First-principles data

- PtSi<sub>3</sub>P<sub>2</sub> in P1, no. 1, (20-3) facet, outermost layer PtSi<sub>1.5</sub>P (out of PtSi<sub>2</sub>P), subsurface SiP, from the bulk band edges: r2SCAN electron affinity 4.5 eV
- litidionite (KNaCuSi<sub>4</sub>O<sub>10</sub>), (01-1) facet, outermost layer half a plane of O, subsurface Si, O, half a plane of O and O, from the bulk band edges: HSE06 electron affinity 2.7 eV